Simulation summary

Crystal  Space group  Theory  Calculated E_onset − E_g [eV]  Threshold energy for direct absorption of 10 per micrometer [eV]  Optical absorption coefficient for vertical transitions at a wavelength of 589 nm [per μm]  Ideal solar cell efficiency for a 0.5 μm thick absorber with direct absorption only [%]
CdBrCl2  P-1  r2SCAN+rVV10 shifted to the HSE06 gap  1.16  6.32  0.00  3.7